DFT results

| formula | space group | system | measured | functional | work function Φ [eV] |
|---|---|---|---|---|---|
| cubic Al | Fm-3m | (110) slab | work function 4.28 eV (fcc, (110) face) | DFT-PBE | 4.0 |